amorphous InGaZnO4 of low density (4.75 g/cm³), H atom (of a hydroxyl; nearest O at 0.962 and 3.14 Å; its O has Ga at 1.98 Å (which has 4 O), In at 2.32 Å (5 O)) at interstitial H (charge -1; as a hydroxyl; nearest metals Ga at 2.6 Å, In at 2.9 Å, In at 3.0 Å, Ga at 3.8 Å and Zn at 3.8 Å)
functional: r2SCAN
remark: such values missed their lab check, which had only other elements; a learned potential made the glass; metals trap two of the electrons, and in HSE06 such forms are almost never as stable as charge +1
quadrupole coupling C_Q of ²H: 0.319 MHz
field-gradient asymmetry η: 0.02